r2SCAN+rVV10 predicts that a freestanding HfO2 membrane with (101) faces and 6 cation layers, derived from the tetragonal P42/nmc polymorph (indices based on a 3.6 × 3.6 × 5.2 Å unit cell, 1×2 in-plane supercell, no adsorbates) (remark: not checked against measurements; it may have no barrier to the lower form; only metastable) has an interlayer spacing between cation layers 1 and 2 (numbered from the surface, averaged over both faces) of 2.890 Å, an interlayer spacing between cation layers 2 and 3 (numbered from the surface, averaged over both faces) of 2.929 Å and an interlayer spacing between cation layers 3 and 4 (numbered from the surface, averaged over both faces) of 2.926 Å. r2SCAN+rVV10 predicts that a free-standing (011) film of 3 cation layers cut from polar orthorhombic (Pca21) Hf0.5Zr0.5O2 (polar axis c, Hf and Zr in alternate planes, bare, faces named by its polarization as cut) (remark: not checked against measurements; the film left that phase as it relaxed, and what it became depends on the search) has an out-of-plane distance between metal-ion layers 1 and 2, numbered from the positively poled face of 1.773 Å and an out-of-plane distance between metal-ion layers 2 and 3, numbered from the positively poled face of 1.577 Å. r2SCAN+rVV10 predicts that a free-standing rutile (P42/mnm) TiO2(101) slab with 6 cation layers (2×1 cell, with 1 × (O replaced by 2 F) on each face per 50 Å² cell) (remark: not checked against measurements) has an interlayer spacing between cation layers 1 and 2 (numbered from the surface, averaged over both faces) of 2.399 Å, an interlayer spacing between cation layers 2 and 3 (numbered from the surface, averaged over both faces) of 2.542 Å and an interlayer spacing between cation layers 3 and 4 (numbered from the surface, averaged over both faces) of 2.441 Å. r2SCAN+rVV10 predicts that a free-standing (101) slab of polar orthorhombic (Pca21) ZrO2 with 8 cation layers (P along c, adsorption of 1 OH⁻ on the P+ surface and 1 H⁺ on the P− surface per 37 Å²) (remark: not checked against measurements) has an out-of-plane distance between metal-ion layers 1 and 2, numbered from the positively poled face of 1.660 Å, an out-of-plane distance between metal-ion layers 2 and 3, numbered from the positively poled face of 1.848 Å, an out-of-plane distance between metal-ion layers 3 and 4, numbered from the positively poled face of 1.832 Å, an out-of-plane distance between metal-ion layers 4 and 5, numbered from the positively poled face of 1.837 Å, an out-of-plane distance between metal-ion layers 5 and 6, numbered from the positively poled face of 1.798 Å and an out-of-plane distance between metal-ion layers 6 and 7, numbered from the positively poled face of 1.923 Å. r2SCAN+rVV10 predicts that a free-standing (0001) film of 6 cation layers cut from wurtzite (P63mc) AlN (2×2 cell, with 3 × (Cl⁻ added on the positive face and H⁺ added on the negative face) per 33 Å² cell) (remark: not checked against measurements) has an out-of-plane distance between metal-ion layers 1 and 2, numbered from the positively poled face of 2.516 Å, an out-of-plane distance between metal-ion layers 2 and 3, numbered from the positively poled face of 2.495 Å, an out-of-plane distance between metal-ion layers 3 and 4, numbered from the positively poled face of 2.496 Å, an out-of-plane distance between metal-ion layers 4 and 5, numbered from the positively poled face of 2.496 Å and an out-of-plane distance between metal-ion layers 5 and 6, numbered from the positively poled face of 2.500 Å.